[DFT (PBE)] WZrTiS6, two-dimensional (2D) nanosheet: formation energy per atom = -1.09 eV atom⁻¹
[DFT (PBEsol)] tetragonal Au2Mn2AsSb (P4mm, tetragonal): formation energy per atom = 0.11 eV atom⁻¹